Computed values

- RuF₅···N₂H₄ precursor complex on the gas-phase protolysis pathway to Ru(NH₂NH)F₄ + HF, quartet spin state: ωB97X-D3(BJ) (remark: spin-contaminated) relative entropy at 298 K and 1 bar (vs. separated reactants) -130.9 J/(mol K), overall charge on the first reactant's atoms by Hirshfeld (stockholder) partitioning -0.58 e, integrated spin density on the atoms of reactant 1 3.99
- gas-phase Hf(CH$_{3}$O)$_{4}$ + Si$_{2}$H$_{6}$ silylation product complex before separation into Hf(CH$_{3}$O)$_{3}$(SiH$_{3}$) and SiH$_{3}$OCH$_{3}$, multiplicity = 1: ωB97X-D3(BJ) relative entropy at 298 K and 1 bar (vs. separated reactants) -168.1 J/(mol K), d(O–Si) of the additional bond between the reactants 1.99 angstrom, O–Si Mayer BO (additional inter-reactant bond) 0.47, overall charge on the first reactant's atoms by Hirshfeld (stockholder) partitioning 0.21 e
- intermediate of the gas-phase ligand exchange MoO2Cl2 + Al(N(CH3)2)3 → MoO2(N(CH3)2)Cl + Al(N(CH3)2)2Cl, on the singlet surface, new bonds made with the old ones still present: ωB97X-D3(BJ) relative entropy at 298 K and 1 bar (vs. separated reactants) -188.0 J/(mol K), overall charge on the first reactant's atoms by Hirshfeld (stockholder) partitioning -0.07 e
- the reactant complex of the gas-phase ligand exchange Co(CH2CHCH2)(CO)3 + Al(CH3)2Cl → CoCl(CO)3 + Al(CH2CHCH2)(CH3)2, singlet: ωB97X-D3(BJ) relative entropy at 298 K and 1 bar (vs. separated reactants) -192.4 J/(mol K), d(Co–Al) of the additional bond between the reactants 2.78 angstrom, Co–Al Mayer BO (additional inter-reactant bond) 0.24, overall charge on the first reactant's atoms by Hirshfeld (stockholder) partitioning 0.29 e
- the reactant complex of the gas-phase insertion HfCl4 + SiF2 → Hf(SiClF2)Cl3, singlet: ωB97X-D3(BJ) relative entropy at 298 K and 1 bar (vs. separated reactants) -145.5 J/(mol K), d(Hf–F) of the additional bond between the reactants 2.22 angstrom, Hf–F Mayer BO (additional inter-reactant bond) 0.32, overall charge on the first reactant's atoms by Hirshfeld (stockholder) partitioning 0.01 e
- reactant complex of the gas-phase ligand exchange NiCp2 + AlCl3 → NiCpCl + AlCpCl2, in the S = 1 spin state: ωB97X-D3(BJ) relative entropy at 298 K and 1 bar (vs. separated reactants) -158.4 J/(mol K), d(H–Al) of the additional bond between the reactants 2.14 angstrom, H–Al Mayer BO (additional inter-reactant bond) 0.13, overall charge on the first reactant's atoms by Hirshfeld (stockholder) partitioning 0.34 e, integrated spin density on the atoms of reactant 1 1.99
- product complex of the gas-phase reaction CoCp(CO)2 + Si(NH2)4 → Co(NHSi(NH2)3)(CO)2 + CpH, singlet; second reactant: a molecular model of an amino group; surface modeled: silicon nitride: ωB97X-D3(BJ) relative entropy at 298 K and 1 bar (vs. separated reactants) -148.3 J/(mol K), d(Co–N) of the additional bond between the reactants 2.02 angstrom, Co–N Mayer BO (additional inter-reactant bond) 0.52, overall charge on the first reactant's atoms by Hirshfeld (stockholder) partitioning -0.02 e
- pre-reaction complex in the gas-phase reaction of HfI$_{4}$ with Si(OH)(OSiH$_{3}$)$_{3}$ to give Hf(OSi(OSiH$_{3}$)$_{3}$)I3 and HI, singlet; second reactant: a molecular model of a lone silanol; surface modeled: silica: ωB97X-D3(BJ) relative entropy at 298 K and 1 bar (vs. separated reactants) -227.8 J/(mol K), d(Hf–O) of the additional bond between the reactants 2.34 angstrom, Hf–O Mayer BO (additional inter-reactant bond) 0.28, overall charge on the first reactant's atoms by Hirshfeld (stockholder) partitioning -0.19 e
- reactant complex of the gas-phase reaction CoCp(CO) + C6H5OH → CoH(OC6H5)Cp(CO), triplet; second reactant: a molecular model of a phenolic hydroxyl; surface modeled: an oxidised carbon mask, or a resist: ωB97X-D3(BJ) relative entropy at 298 K and 1 bar (vs. separated reactants) -155.1 J/(mol K), overall charge on the first reactant's atoms by Hirshfeld (stockholder) partitioning -0.14 e, integrated spin density on the atoms of reactant 1 1.96
- prereactive complex in the gas-phase abstraction reaction of TaF$_{5}$ with SiH$_{3}$ forming TaF$_{4}$ and SiH$_{3}$F, in the doublet electronic state: ωB97X-D3(BJ) relative entropy at 298 K and 1 bar (vs. separated reactants) -126.0 J/(mol K), d(Ta–Si) of the additional bond between the reactants 3.03 angstrom, Ta–Si Mayer BO (additional inter-reactant bond) 0.29, overall charge on the first reactant's atoms by Hirshfeld (stockholder) partitioning -0.19 e, integrated spin density on the atoms of reactant 1 0.32
- prereactive complex for MoO$_{2}$Br$_{2}$(g) + Si(CH$_{3}$)(OSiH$_{3}$)$_{3}$(g) → MoO(OSi(OSiH$_{3}$)$_{3}$)(CH$_{3}$)Br$_{2}$(g), singlet; second reactant: a molecular model of a methyl; surface modeled: a low-k organosilicate: ωB97X-D3(BJ) relative entropy at 298 K and 1 bar (vs. separated reactants) -191.1 J/(mol K), d(Mo–O) of the additional bond between the reactants 2.40 angstrom, Mo–O Mayer BO (additional inter-reactant bond) 0.18, overall charge on the first reactant's atoms by Hirshfeld (stockholder) partitioning 0.00 e
- reactant complex (RC) of the oxidative addition IrCl(CO)$_{2}$(g) + NH$_{3}$(g) → IrH(NH$_{2}$)Cl(CO)$_{2}$(g), multiplicity = 1: ωB97X-D3(BJ) relative entropy at 298 K and 1 bar (vs. separated reactants) -154.8 J/(mol K), overall charge on the first reactant's atoms by Hirshfeld (stockholder) partitioning -0.30 e
- reactant complex of the gas-phase reaction NH3 + Si(OH)3(Si(OH)3) → SiH(OH)3 + Si(OH)3(NH2), singlet; second reactant: a molecular model of an oxygen vacancy, which is an Si-Si bond; surface modeled: silica: ωB97X-D3(BJ) relative entropy at 298 K and 1 bar (vs. separated reactants) -130.8 J/(mol K), overall charge on the first reactant's atoms by Hirshfeld (stockholder) partitioning 0.12 e
- the product complex of the gas-phase ligand exchange RhCl(CO)2 + Si2H6 → RhH(CO)2 + SiH3SiH2Cl, singlet: ωB97X-D3(BJ) relative entropy at 298 K and 1 bar (vs. separated reactants) -162.7 J/(mol K), d(Rh–Si) of the shorter extra bond linking the two reactants 2.26 angstrom, MBO(Rh–Si) for the shorter additional inter-reactant bond 0.93, rhodium–silicon interatomic distance (longer additional reactant–reactant bond) 2.35 angstrom, Mayer BO (Rh-Si, longer additional reactant–reactant bond) 0.81, overall charge on the first reactant's atoms by Hirshfeld (stockholder) partitioning 0.09 e
- prereaction adduct in the vapor-phase silylation MoCl$_{4}$ + SiH$_{2}$Cl$_{2}$ → Mo(SiHCl$_{2}$)Cl$_{3}$ + HCl, in the S = 1 spin state: ωB97X-D3(BJ) relative entropy at 298 K and 1 bar (vs. separated reactants) -149.1 J/(mol K), d(Mo–Cl) of the additional bond between the reactants 2.71 angstrom, Mo–Cl Mayer BO (additional inter-reactant bond) 0.34, overall charge on the first reactant's atoms by Hirshfeld (stockholder) partitioning -0.12 e, integrated spin density on the atoms of reactant 1 1.97
- an intermediate of the gas-phase ligand exchange Ti(CH3CH(CH3)O)4 + AlH3 → TiH(CH3CH(CH3)O)3 + AlH2(CH3CH(CH3)O), singlet, with both the old and the new bonds: ωB97X-D3(BJ) relative entropy at 298 K and 1 bar (vs. separated reactants) -164.4 J/(mol K), d(Ti–Al) of the additional bond between the reactants 2.91 angstrom, Ti–Al Mayer BO (additional inter-reactant bond) 0.15, overall charge on the first reactant's atoms by Hirshfeld (stockholder) partitioning 0.18 e
- product complex of the gas-phase reaction CoCp2 + Si(OH)4 → Co(OSi(OH)3)Cp + CpH, doublet; second reactant: a molecular model of a silanol, in a model with no Si-H; surface modeled: silica: ωB97X-D3(BJ) relative entropy at 298 K and 1 bar (vs. separated reactants) -169.7 J/(mol K), overall charge on the first reactant's atoms by Hirshfeld (stockholder) partitioning 0.32 e, integrated spin density on the atoms of reactant 1 0.96
- intermediate in the gas-phase formation of AlH(CH$_{3}$)Cl and AlH$_{2}$(CH$_{3}$) from Al(CH$_{3}$)$_{2}$Cl and AlH$_{3}$ via ligand exchange, on the singlet surface, new bonds made with the old ones still present: ωB97X-D3(BJ) relative entropy at 298 K and 1 bar (vs. separated reactants) -157.6 J/(mol K), Al-Al bond length for the extra bond linking the two reactants 2.56 angstrom, aluminum–aluminum Mayer bond order for the additional bond joining the two reactants 0.31, overall charge on the first reactant's atoms by Hirshfeld (stockholder) partitioning 0.04 e
- reactant complex of the gas-phase protolysis Ir(EtCp)(cod) + HCOOH → Ir(HCOO)(cod) + EtCpH, singlet; EtCpH: 1-ethylcyclopentadiene, cod: 1,5-cyclooctadiene: ωB97X-D3(BJ) relative entropy at 298 K and 1 bar (vs. separated reactants) -163.7 J/(mol K), overall charge on the first reactant's atoms by Hirshfeld (stockholder) partitioning 0.05 e
- intermediate of the gas-phase ligand exchange Ru(EtCp)(dmpd) + AlH3 → RuH(dmpd) + AlH2(EtCp), singlet, with both the old and the new bonds; dmpd: 2,4-dimethylpentadienyl: ωB97X-D3(BJ) relative entropy at 298 K and 1 bar (vs. separated reactants) -159.5 J/(mol K), d(Ru–Al) of the additional bond between the reactants 2.39 angstrom, Ru–Al Mayer BO (additional inter-reactant bond) 0.60, d(Ru–H) of the additional bond between the reactants 1.72 angstrom, Ru–H Mayer BO (additional inter-reactant bond) 0.42, overall charge on the first reactant's atoms by Hirshfeld (stockholder) partitioning -0.01 e
- reactant complex of the gas-phase addition Mo((CH3)3CN)2(N(CH3)2)2 + H2O → Mo((CH3)3CNH)((CH3)3CN)(N(CH3)2)2(OH), multiplicity = 1: ωB97X-D3(BJ) relative entropy at 298 K and 1 bar (vs. separated reactants) -136.6 J/(mol K), overall charge on the first reactant's atoms by Hirshfeld (stockholder) partitioning 0.07 e
- the reactant complex of the gas-phase ligand exchange TaF5 + SiH2Cl2 → TaHF4 + SiHCl2F, singlet: ωB97X-D3(BJ) relative entropy at 298 K and 1 bar (vs. separated reactants) -147.8 J/(mol K), d(Ta–Cl) of the additional bond between the reactants 2.73 angstrom, Ta–Cl Mayer BO (additional inter-reactant bond) 0.31, overall charge on the first reactant's atoms by Hirshfeld (stockholder) partitioning -0.19 e
- reactant complex (RC) of the oxidative addition CoCl$_{2}$(g) + HCl(g) → CoHCl$_{3}$(g), multiplicity = 4: ωB97X-D3(BJ) relative entropy at 298 K and 1 bar (vs. separated reactants) -100.1 J/(mol K), overall charge on the first reactant's atoms by Hirshfeld (stockholder) partitioning -0.21 e, integrated spin density on the atoms of reactant 1 2.94
- product complex of the gas-phase protolysis Rh(CH2CHCH2)3 + HN(CH3)2 → Rh(CH2CHCH2)2(N(CH3)2) + CH3CHCH2, multiplicity = 1: ωB97X-D3(BJ) relative entropy at 298 K and 1 bar (vs. separated reactants) -181.0 J/(mol K), overall charge on the first reactant's atoms by Hirshfeld (stockholder) partitioning 0.25 e
- reactant complex of the gas-phase reaction Ru(chd)(CO)2 + SiH3OH → RuH(OSiH3)(chd)(CO)2, singlet; second reactant: a molecular model of a lone silanol, in its smallest model; surface modeled: silica; chd: 1,3-cyclohexadiene: ωB97X-D3(BJ) relative entropy at 298 K and 1 bar (vs. separated reactants) -181.1 J/(mol K), d(Ru–Si) of the additional bond between the reactants 2.41 angstrom, Ru–Si Mayer BO (additional inter-reactant bond) 0.71, d(Ru–H) of the additional bond between the reactants 1.64 angstrom, Ru–H Mayer BO (additional inter-reactant bond) 0.58, overall charge on the first reactant's atoms by Hirshfeld (stockholder) partitioning 0.15 e
- entrance-channel complex for gas-phase MoOF$_{4}$ + SiH(OSiH$_{3}$)$_{3}$ → MoO(Si(OSiH$_{3}$)$_{3}$)F$_{3}$ + HF, singlet; second reactant: a molecular model of a hydride; surface modeled: silica: ωB97X-D3(BJ) relative entropy at 298 K and 1 bar (vs. separated reactants) -176.4 J/(mol K), d(Mo–O) of the additional bond between the reactants 2.40 angstrom, Mo–O Mayer BO (additional inter-reactant bond) 0.22, overall charge on the first reactant's atoms by Hirshfeld (stockholder) partitioning -0.03 e
- reactant complex (RC) for the ligand-exchange reaction VOCl$_{3}$ + AlH$_{3}$ → VH(O)Cl$_{2}$ + AlH$_{2}$Cl in the gas phase, multiplicity = 1: ωB97X-D3(BJ) relative entropy at 298 K and 1 bar (vs. separated reactants) -149.3 J/(mol K), d(V–Al) of the additional bond between the reactants 2.68 angstrom, V–Al Mayer BO (additional inter-reactant bond) 0.28, d(O–Al) of the additional bond between the reactants 1.89 angstrom, O–Al Mayer BO (additional inter-reactant bond) 0.59, overall charge on the first reactant's atoms by Hirshfeld (stockholder) partitioning -0.10 e
- intermediate in the gas-phase formation of TaHCl$_{4}$ and BH$_{2}$Cl from TaCl$_{5}$ and BH$_{3}$ via ligand exchange, on the singlet surface, new bonds made with the old ones still present: ωB97X-D3(BJ) relative entropy at 298 K and 1 bar (vs. separated reactants) -142.9 J/(mol K), d(Ta–B) of the additional bond between the reactants 2.71 angstrom, Ta–B Mayer BO (additional inter-reactant bond) 0.21, overall charge on the first reactant's atoms by Hirshfeld (stockholder) partitioning 0.18 e
- pre-reactive complex for the protonolysis reaction CuI + N$_{2}$H$_{4}$ → Cu(NH$_{2}$NH) + HI in the gas phase, multiplicity = 1: ωB97X-D3(BJ) relative entropy at 298 K and 1 bar (vs. separated reactants) -135.6 J/(mol K), overall charge on the first reactant's atoms by Hirshfeld (stockholder) partitioning -0.22 e
- reactant complex (RC) of the oxidative addition NiCl$_{2}$(g) + H$_{2}$O(g) → NiH(OH)Cl$_{2}$(g), in the S = 1 spin state: ωB97X-D3(BJ) relative entropy at 298 K and 1 bar (vs. separated reactants) -112.9 J/(mol K), overall charge on the first reactant's atoms by Hirshfeld (stockholder) partitioning -0.23 e, integrated spin density on the atoms of reactant 1 1.94
- an intermediate of the gas-phase ligand exchange InF3 + Al(CH3)2Cl → InClF2 + Al(CH3)2F, singlet, with both the old and the new bonds: ωB97X-D3(BJ) relative entropy at 298 K and 1 bar (vs. separated reactants) -169.3 J/(mol K), overall charge on the first reactant's atoms by Hirshfeld (stockholder) partitioning -0.08 e
- the reactant complex of the gas-phase protolysis MoO2F2 + N2H4 → MoO2(NH2NH)F + HF, singlet: ωB97X-D3(BJ) relative entropy at 298 K and 1 bar (vs. separated reactants) -164.0 J/(mol K), overall charge on the first reactant's atoms by Hirshfeld (stockholder) partitioning -0.28 e